formula	space group	method	result
Lu2TeS	P63/mmc	PET-OMat-S (machine-learned potential)	shear modulus (Hill average) 40.82 GPa; Young's modulus (Hill average) 105.2 GPa; energy relative to the R-3m structure -42.52 meV/atom; Poisson's ratio (Hill average) 0.288; longitudinal speed of sound in a polycrystal 3.873 km/s; transverse speed of sound in a polycrystal 2.114 km/s
Cr4Al	I4/m	PET-OMat-S (machine-learned potential)	shear modulus (Hill average) 102.7 GPa; Young's modulus (Hill average) 261.0 GPa; elastic constant C11 320.2 GPa; elastic constant C12 118.3 GPa; elastic constant C13 124.8 GPa; elastic constant C33 334.2 GPa
CoNi4Al5	P3m1	MACE-MPA-0 (machine-learned potential)	shear modulus (Hill average) 56.83 GPa; Young's modulus (Hill average) 150.3 GPa; elastic constant C11 194.6 GPa; elastic constant C12 100.3 GPa; elastic constant C13 100.3 GPa; elastic constant C33 297.5 GPa
Ga3Se2S	Immm	PET-MAD-S 1.6 (machine-learned potential)	shear modulus (Hill average) 29.67 GPa; Young's modulus (Hill average) 77.38 GPa; Poisson's ratio (Hill average) 0.304; longitudinal speed of sound in a polycrystal 4.311 km/s; transverse speed of sound in a polycrystal 2.288 km/s; elastic Debye temperature 282.9 K